{"compound": "Cr3Si-type Nb3Pt", "system": "(110)-oriented surface", "method": "DFT (r2SCAN)", "work function [eV]": 3.99}
{"compound": "orthorhombic SrCu2Si", "space_group": "Cmcm", "system": "(110)-oriented surface", "method": "DFT (r2SCAN)", "work function [eV]": 2.75}
{"compound": "tetragonal CoPt2", "space_group": "I4/mmm", "system": "(102)-oriented surface", "method": "DFT (r2SCAN)", "work function [eV]": 5.10}
{"compound": "rhombohedral Ti4CoBe3", "space_group": "R-3m", "system": "(11-20)-oriented surface", "method": "DFT (r2SCAN)", "work function [eV]": 4.13}
{"compound": "monoclinic Sc2Fe2RuAl", "space_group": "C2/m", "system": "(100)-oriented surface", "method": "DFT (r2SCAN)", "work function [eV]": 3.66}
{"compound": "K2NiF4-type Sr2CoO4", "system": "(001)-oriented surface", "method": "DFT (r2SCAN)", "work function [eV]": 3.12}
{"compound": "Mn2FeN3", "space_group": "P-3m1", "system": "(10-10) surface", "method": "DFT (r2SCAN)", "work function [eV]": 4.27}
{"compound": "tetragonal Pd4Sn", "space_group": "I4/m", "system": "(231)-oriented surface", "method": "DFT (r2SCAN)", "work function [eV]": 4.78}
{"compound": "monoclinic HfZr2C3", "space_group": "C2/m", "system": "(10-1)-oriented surface", "method": "DFT (r2SCAN)", "work function [eV]": 4.07}
{"compound": "rhombohedral ordered Hf0.5Ti1.5S3", "space_group": "R-3", "system": "(11-26)-oriented surface", "method": "r²SCAN+rVV10", "work function [eV]": 4.21}
{"compound": "hexagonal CoRuP2", "space_group": "P63/mmc", "system": "(10-13)-oriented surface, treated as non-magnetic", "method": "DFT (r2SCAN)", "work function [eV]": 4.99}
{"compound": "ScReN3", "space_group": "Cmcm", "system": "(132) surface", "method": "DFT (r2SCAN)", "work function [eV]": 4.44}
{"compound": "Ti3Ge", "space_group": "Cmcm", "system": "(112) surface", "method": "DFT (r2SCAN)", "work function [eV]": 4.23}
{"compound": "orthorhombic Ni4Zn2AlGe", "space_group": "Pmmm", "system": "(112)-oriented surface, treated as non-magnetic", "method": "DFT (r2SCAN)", "work function [eV]": 4.84}
{"compound": "rhombohedral Ti6Ru6OsAl", "space_group": "R-3", "system": "(02-21)-oriented surface", "method": "DFT (r2SCAN)", "work function [eV]": 3.98}
{"compound": "C54 TiSi2", "system": "(101)-oriented surface", "measured": "TiSi2 (Fddd): work function 3.95 eV", "method": "DFT (r2SCAN)", "work function [eV]": 4.95}
{"compound": "monoclinic Na4LiCu5O6F2", "space_group": "P21/m", "system": "(001)-oriented surface", "method": "DFT (r2SCAN)", "work function [eV]": 4.35}
{"compound": "orthorhombic TiPdSi", "space_group": "Pnma", "system": "(001)-oriented surface", "method": "DFT (r2SCAN)", "work function [eV]": 4.24}
{"compound": "tetragonal Ni5PtZn2", "space_group": "I4/mmm", "system": "(100)-oriented surface", "method": "r²SCAN+rVV10", "work function [eV]": 4.60}
{"compound": "CsAcTh2Te4", "space_group": "R-3m", "system": "(01-18) surface", "method": "DFT (r2SCAN)", "work function [eV]": 2.49}
{"compound": "hexagonal W5N6", "space_group": "P63/mcm", "system": "(11-23)-oriented surface", "method": "r²SCAN+rVV10", "work function [eV]": 4.29}
{"compound": "ReCo8", "space_group": "I4/mmm", "system": "(110) surface", "method": "DFT (r2SCAN)", "work function [eV]": 4.39}
{"compound": "hP6-WB2", "system": "(10-11)-oriented surface", "method": "DFT (r2SCAN)", "work function [eV]": 4.72}
{"compound": "Ni2Ga2Ge", "space_group": "P-3m1", "system": "(10-10) surface, no spin", "method": "DFT (r2SCAN)", "work function [eV]": 4.46}
{"compound": "hexagonal Co3Ir", "space_group": "P63/mmc", "system": "(20-21)-oriented surface", "method": "DFT (r2SCAN)", "work function [eV]": 4.90}
{"compound": "rhombohedral Ni4ZnGa6Ge2", "space_group": "R-3m", "system": "(10-14)-oriented surface, treated as non-magnetic", "method": "DFT (r2SCAN)", "work function [eV]": 4.40}
{"compound": "Fe6CoGe", "space_group": "R-3m", "system": "(01-15) surface", "method": "DFT (r2SCAN)", "work function [eV]": 4.23}
{"compound": "orthorhombic W2NiRu", "space_group": "Pmmn", "system": "(010)-oriented surface, treated as non-magnetic", "method": "DFT (r2SCAN)", "work function [eV]": 4.90}
{"compound": "cubic Ta6NiRh", "space_group": "Pm-3", "system": "(201)-oriented surface, treated as non-magnetic", "method": "DFT (r2SCAN)", "work function [eV]": 4.16}
{"compound": "Fe3Al2Si4", "space_group": "Cmcm", "system": "(113) surface, no spin", "method": "DFT (r2SCAN)", "work function [eV]": 4.57}
{"compound": "rhombohedral NaHf2Be3", "space_group": "R-3m", "system": "(0001)-oriented surface", "method": "DFT (r2SCAN)", "work function [eV]": 2.39}
{"compound": "Sb8Te", "space_group": "P-3m1", "system": "(0001) surface", "method": "r²SCAN+rVV10", "work function [eV]": 4.36}